Simulation summary

Cu with native oxide, represented by Cu2O(100) bearing 5.6 bridging OH/nm², compared to a-SiO2 bearing 4.1 OH/nm², initial uptake of bis(acetylacetonato)dicarbonylruthenium with no inhibitor, under 10 Pa of precursor by transition-state theory on r2SCAN+rVV10 (no better than guessing on published processes) (remark: this method missed its lab check on sticking probabilities; first steps on ideal surfaces, not a film's selectivity; one patch of a glass that a learned potential made; the slab has a lower form; this approach missed its lab check on selectivity; uptake on SiO2 is rough; uptake on oxidised Cu is rough) => log10(rate on oxidised Cu / rate on SiO2) at 250 °C 2.9, log10(rate on oxidised Cu / rate on SiO2) at 350 °C 1.6